Calculated properties

formula  space group  system  theory  remark  substitution energy E$_{sub}$ [eV]
Cd$_{4}$Zn$_{3}$Te$_{7}$  No. 160  Tl$_{\mathrm{Cd}}$ (site 1 of 4), 1 in 12  r2SCAN+D4  doubtful: it includes the strain energy of another functional's geometry  1.38
SnMoSe$_{4}$  -  Br$_{\mathrm{Se}}$ (next to 2 Mo and 1 Sn) in a sheet, 1 in 24  SCAN+rVV10  doubtful: it includes the strain energy of another functional's geometry  -0.67